Calculated properties

Formula, Symmetry, System, Theory, Change in resistivity ρ on lowering the assumed scattering rate from Γ to Γ/10 [%]
Fe3CoSi4, #4, "double counting: fixed, bands: r2scan, kelvin: 600", r2SCAN+DMFT at 600 K with a fixed double counting, 51